Computed values

Compound; System; Functional; Remark; net areal density of Rh atoms added per cycle at 100 °C [atoms/nm²]
AB-type thermal ALD of Rh on Rh(100) (A = Rh(EtCp)(chd), B = O2); doses: 10 Pa for 2 s then 100 Pa for 10 s, with 5 s purges, chd: 1,3-cyclohexadiene; a mean-field microkinetic model on r2SCAN+rVV10//rev-vdW-DF2 (worse than guessing on published processes); "this model missed its lab check; the model has no sink for the precursor's carbon, so any that stays limits growth; saturation is unsure, as dense layers rebuild the surface; no growth of Rh, with solid RhO2 favoured; that may be false, as this functional puts deposition too far uphill"; 0.00